PBEsol predicts that MoRhIr2 (P3m1) has a resistivity times mean free path, ρλ (in the basal plane) of 5.920 10⁻¹⁶ Ω m² and a resistivity times mean free path, ρλ (along c) of 8.595 10⁻¹⁶ Ω m².